Computed values

Task: estimate the rev-vdW-DF2 result for SiH2Cl2(ads) → SiH2Cl(ads) + Cl(ads) on Si-terminated NiSi2(111) (remark: not checked against measurements).
Answer: reaction energy for separately adsorbed reactants and products -0.87 eV

Q: What does HSE06+rVV10 on r2SCAN+rVV10 geometries give for one Y atom on suspended single-layer 1H-MoTe2 with two vertically aligned Te vacancies, one per face (where it lands, in a periodic sheet of 61 atoms)?
A: The HOMO energy referenced to vacuum at the atom-bearing face is -4.82 eV and the energy of the lowest unoccupied state referenced to the atom-side vacuum level is -3.64 eV.

Task: estimate the scalar-relativistic MP2 result for an isolated pair of neutral Ne and Al atoms (lowest electronic state found, head-on collision, by centre-of-mass energy) (remark: not checked against measurements).
Answer: distance of closest approach at 1 eV 1.933 Å, distance of closest approach at 3 eV 1.549 Å, distance of closest approach at 10 eV 1.237 Å, distance of closest approach at 30 eV 1.007 Å, distance of closest approach at 100 eV 0.777 Å and distance of closest approach at 300 eV 0.535 Å

Q: What does HSE06 (relaxed in HSE06) give for the molecular O2 interstitial defect in amorphous GaZnO (Ga/Zn = 1/2) (at a site beside a void where it rests at charge 0 as a triplet O2 molecule, with O bonded to no metal, and O bonded to no metal) (remark: a learned potential made the glass; not checked against measurements, and a related check on crystals missed; one site in one model; includes a lasting rearrangement of the glass)?
A: The defect correlation energy U_eff is -0.12 eV.

Q: What does r2SCAN meta-GGA give for an isolated 0.45 nm thick (100) slab of rhodium aluminide (Pm-3m) (3 atomic layers, both faces Al-terminated) (remark: the relaxation wasn't fully converged; magnetic here, unlike the bulk, perhaps spuriously; functionals differ widely on its moments)?
A: The largest atomic moment, m_max is 0.44 Bohr magnetons, the lowest signed atom-resolved magnetic moment (positive along the largest moment) is 0.08 Bohr magnetons and the signed sum of atomic magnetic moments in the 3-atom cell is 0.60 Bohr magnetons.

Task: estimate the r2SCAN+rVV10//rev-vdW-DF2 result for decomposition of surface-bound CHC to C2* and H* on Ru/Si-terminated CsCl-type RuSi (110) (remark: the same calculation in rev-vdW-DF2 missed its lab check; the surface itself rearranges).
Answer: activation barrier relative to the adsorbed reactant 1.71 eV

Task: estimate the rev-vdW-DF2 result for BH2 adsorbed on Mo(110) precovered with 6.2 Br per nm² (1.12 nm² cell) (remark: this method missed its lab check on clean surfaces).
Answer: formation energy w.r.t. BH3(g) + H2(g) -1.97 eV and adsorption energy relative to that on the clean surface (positive = destabilized) 0.50 eV

Task: estimate the DLPNO-CCSD(T)/CBS//B3LYP-D4 plus ωB97M-V/SMD solvation result for the aqueous cleavage of the Si-Si bond of SiH2F-SiH3 (a cluster model of silicon) by OH⁻ (3 further explicit waters, etchant at 1 mol/L, associative path) (remark: this method missed its lab check).
Answer: ΔG_RC relative to isolated reactants (T = 25 °C) 39.1 kJ/mol, G(first intermediate, adduct) − G(separated reactants) at 25 °C -14.4 kJ/mol, relative Gibbs energy of TS2 (Si-Si cleavage, 25 °C, separated reactants = 0) 5.9 kJ/mol, ΔG(separated reactants → Int2) at 25 °C, with the bond cleaved and a new substituent on the central atom -6.8 kJ/mol and Gibbs free energy of the product complex relative to the separated reactants at 25 °C -119.7 kJ/mol

Task: estimate the CCSD(T)//ωB97X-D3(BJ) result for the reaction TaCl2I(g) + e⁻ → TaCl2(g) + I⁻(g) (remark: not checked against measurements; a ground state's spin is unsure).
Answer: thermochemical threshold E_th(0 K) 0.29 eV

Q: What does PBEsol ΔSCF on r2SCAN+rVV10 geometries give for a Cl atom (bonded to Al; accepting an H bond from O) of intact adsorbed AlMe2Cl on amorphous HfO2 bearing 6.7 OH groups per square nanometer (coverage 0.84 per nm²) (remark: its lab check passed, but had no case like this; one small patch, and a learned potential made the glass)?
A: The binding energy E_b of the chlorine 2p3/2 level with respect to the vacuum level of the surface without adsorbates (calibrated to one measured line) is 203.17 eV.

Task: estimate the r2SCAN meta-GGA result for a Zn atom (bonded to 4 O; 3.18 Å from the defect) at interstitial H (charge -1; as a hydroxyl; nearest metals Zn at 2.5 Å, In at 2.7 Å, Zn at 2.7 Å, Ga at 3.0 Å and Zn at 3.2 Å) in amorphous InGaZnO4 of low density (5.24 g/cm³) (remark: such values missed their lab check; a learned potential made the glass; metals trap two of the electrons, and in HSE06 such forms are almost never as stable as charge +1; includes a lasting rearrangement of the glass).
Answer: zinc-67 quadrupolar coupling C_Q 18.2 MHz and EFG asymmetry parameter η 0.31

Task: estimate the LAK on r2SCAN geometries result for an In atom (neighbours O at 1.98, 2.07, 2.11 and 2.11 Å; nearest metal Zn at 3.07 Å; 2.64 Å from the defect) at an O vacancy (charge +1; the missing O was bonded to 1 In, 1 Ga and 2 Zn; nearest metals Ga at 1.6 Å, Zn at 1.8 Å, In at 2.6 Å, Zn at 2.8 Å and Ga at 3.4 Å) in a-InGaZnO (In:Ga:Zn = 1:3:2) (remark: a learned potential made the glass; this form is never the stable one in HSE06).
Answer: spin-up minus spin-down s-electron count in the atomic PAW sphere -0.002 electrons, p-projected spin density integrated over the atomic PAW sphere -0.003 electrons and d-orbital spin population in the atom's PAW sphere 0.001 electrons

Q: What does r2SCAN meta-GGA give for interstitial O in amorphous In-Ga oxide (In:Ga = 3:1) (at a site where it rests at charge 0 as a peroxide ion, with O bonded to In at 2.11 Å, In at 2.13 Å, and O bonded to In at 2.12 Å, Ga at 2.14 Å, Fermi level at the conduction band minimum, against ½O2) (remark: a learned potential made the glass; not checked against measurements, and a related check on crystals missed; one site in one model; includes a lasting rearrangement of the glass)?
A: The energy of formation for charge state 0 is 1.10 eV.

Q: What does HSE06 hybrid DFT give for Zr-site Ge (GeZr) in monoclinic zirconia (charge -1, spin 1/2, about C1 symmetry, nucleus: O with 1 Ge at 1.84 Å and 2 Zr at 2.10 to 2.17 Å, 1.84 Å from the atom with the most spin) (remark: this charge is never the stable one)?
A: The ¹⁷O principal hyperfine coupling constant (smallest in magnitude) is -49.8 MHz, the ¹⁷O HFC principal value A_ii (second largest in magnitude) is -50.4 MHz, the ¹⁷O HFC principal value A_ii (greatest in magnitude) is -89.2 MHz and the core-polarisation term of the isotropic ¹⁷O HFCC is 9.77 MHz.

Task: estimate the HSE06 on r2SCAN geometries result for an O atom (bonded to 2 In and 1 Ga; 3.30 Å from the defect) at an O vacancy (charge +2; the missing O was bonded to 3 In and 1 Zn; nearest metals Zn at 2.1 Å, In at 2.2 Å, In at 2.8 Å, In at 2.9 Å and Ga at 3.1 Å) in a-InGaZnO (In:Ga:Zn = 2:1:1) (remark: such values missed their lab check; a learned potential made the glass; includes a lasting rearrangement of the glass).
Answer: ¹⁷O quadrupolar coupling constant C_Q 5.25 MHz

Q: What does r2SCAN-D4//PBE0-D3(BJ) give for the gas-phase reaction [AlH2(OMe)]2 → 2 AlH2(OMe) (remark: not checked against measurements)?
A: The heat of dissociation at 298 K is 247.4 kJ/mol.

Task: estimate the PBEsol + Boltzmann transport with a constant mean free path result for Lu2 Ni3 Si5 (Ibam) (r2SCAN structure, axes c < a < b) (remark: the same calculation in r2SCAN missed its lab check).
Answer: single-band carrier concentration at 295 K from the absolute value of the mean R_H 0.815 ×10²² cm⁻³ and Hall mobility at 295 K divided by the mean free path in nm 3.25 cm2/V·s

Task: estimate the PBEsol on rescaled r2SCAN geometries result for the interstitial-substitutional O-P pair (P on the Cu site) in copper (Fm-3m) (108-site supercell, 3.24 Å apart, sharing 3 host neighbours, O beside 6 Cu) (remark: not checked against measurements; may not be converged with the k-mesh).
Answer: binding energy of the complex (positive if association is favoured) -0.012 eV

Q: What does rev-vdW-DF2//r2SCAN+rVV10 give for the etch step COF2(g) → COF (on 1 Al and 1 N) + F (on 1 Al) (COF2 breaking its C-F bond) on bare AlN(10-10) slab (0.93 nm² cell) (remark: not checked against measurements)?
A: The energy of reaction (infinitely separated reactants to product) is -4.84 eV.

Q: What does scalar-relativistic LDA give for an isolated pair of neutral Zr and Bi atoms (lowest electronic state found, head-on collision, by centre-of-mass energy) (remark: not checked against measurements)?
A: The distance of closest approach at 300 eV is 0.996 Å, the distance of closest approach at 1000 eV is 0.743 Å and the distance of closest approach at 3000 eV is 0.540 Å.

Q: What does r2SCAN-D4/SMD//B3LYP-D4 give for the aqueous cleavage of the Si-Si bond of SiH2-SiH2 in the ring SiH2(SiH2)3 (a cluster model of amorphous silicon) by HF (3 further explicit waters, etchant at 1 mol/L, associative path) (remark: this method missed its lab check)?
A: The Gibbs free energy of the product complex relative to the separated reactants at 25 °C is -84.0 kJ/mol.

Q: What does PBEsol ΔSCF on r2SCAN geometries give for O on N's site next to a vacancy of Si in Si2N2O (Cmc21) (charge +1, atom: O with 2 Si at 1.63 to 1.65 Å, part of the defect) (remark: such values missed their lab check)?
A: The E_B(O 1s) − E_B(O 1s, perfect crystal) is 0.82 eV.

Task: estimate the LC-ωPBE-D3(BJ)/SMD//B3LYP-D4 with no outer waters result for the solution-phase equilibrium C6H4O2²⁻ + [Fe(H2O)6]²⁺ ⇌ [Fe(C6H4O2)(H2O)4]⁰ + 2 H2O (solvent: water) (ligand, in any protonation state: catecholate) (remark: the same calculation in ωB97M-V/SMD missed its lab check; the method's mean absolute error on like measurements is 8.8 log units).
Answer: base-10 logarithm of the binding constant K at 25 °C 24.8

Task: estimate the r2SCAN meta-GGA result for an O interstitial defect (O_{i}) in purple plague (Fm-3m) (most stable site, O next to 2 Al).
Answer: nearest O–Al separation 1.73 Å and separation of the oxygen atom from the closest ideal O-neighboring aluminum lattice site 1.51 Å